When BiAlTeCl4 in I-4 is calculated with r²SCAN and r²SCAN+rVV10, the highest infrared-active longitudinal optical mode frequency is 529 cm-1.
We ran r²SCAN on Ho2SiO4Se in Pbcm and found that its highest infrared-active longitudinal optical mode frequency is 1004 cm-1.
We ran r²SCAN on Be3(AsO4)2·2H2O in C2/c and found that its highest infrared-active longitudinal optical mode frequency is 3682 cm-1.
When SrZrGeO5 in C2/c is calculated with r²SCAN, the highest infrared-active longitudinal optical mode frequency is 821 cm-1.
We ran r²SCAN and r²SCAN+rVV10 on SrCa4Te5 in I4/mmm and found that its highest infrared-active longitudinal optical mode frequency is 222 cm-1.
We ran r²SCAN on alpha-BaAlF5 and found that its highest infrared-active longitudinal optical mode frequency is 734 cm-1.
We ran r²SCAN on Rb2UO2Cl4·2H2O in P-1 and found that its highest infrared-active longitudinal optical mode frequency is 3755 cm-1.
We ran r²SCAN on SmEr3S6 in P21/m and found that its highest infrared-active longitudinal optical mode frequency is 357 cm-1.
We ran r²SCAN on Zr2Pt2InSb in I-42d and found that its highest infrared-active longitudinal optical mode frequency is 223 cm-1.
We ran r²SCAN+U and HSE06 on BaFe2(P2O7)F2 in Pmmn and found that its highest infrared-active longitudinal optical mode frequency is 1209 cm-1.
When CaV2O6 in C2/m is calculated with r²SCAN, the highest infrared-active longitudinal optical mode frequency is 984 cm-1.
We ran r²SCAN and HSE06 on CuGaAlO4 in P4122 and found that its highest infrared-active longitudinal optical mode frequency is 802 cm-1.
We ran r²SCAN on LaMgON in Pca21 and found that its highest infrared-active longitudinal optical mode frequency is 658 cm-1.
When La4VOSe6 in P63mc is calculated with r²SCAN and PBEsol+U, the highest infrared-active longitudinal optical mode frequency is 367 cm-1.
When YScCr2O6 in R3 is calculated with r²SCAN+U and HSE06, the highest infrared-active longitudinal optical mode frequency is 737 cm-1.
When Sr4PtZr3O12 in P-1 is calculated with r²SCAN, the highest infrared-active longitudinal optical mode frequency is 729 cm-1.
When BaFeN2 in Cmce is calculated with r²SCAN and HSE06, the highest infrared-active longitudinal optical mode frequency is 816 cm-1.
We ran r²SCAN and r²SCAN+rVV10 on BaSiP2 in I-42d and found that its highest infrared-active longitudinal optical mode frequency is 503 cm-1.
When K2Pd3Se4 in Fddd is calculated with r²SCAN and r²SCAN+rVV10, the highest infrared-active longitudinal optical mode frequency is 255 cm-1.
We ran r²SCAN on Ba2Zn7F18 in P-1 and found that its highest infrared-active longitudinal optical mode frequency is 525 cm-1.
When BaLa2Ge2S8 in Cc is calculated with r²SCAN and r²SCAN+rVV10, the highest infrared-active longitudinal optical mode frequency is 425 cm-1.
We ran r²SCAN on SrCa4O5 in C2/m and found that its highest infrared-active longitudinal optical mode frequency is 553 cm-1.
We ran r²SCAN and r²SCAN+rVV10 on KLaGeSe4 in P21 and found that its highest infrared-active longitudinal optical mode frequency is 315 cm-1.
When CaY2MoO6 in P1 is calculated with r²SCAN+U and HSE06, the highest infrared-active longitudinal optical mode frequency is 684 cm-1.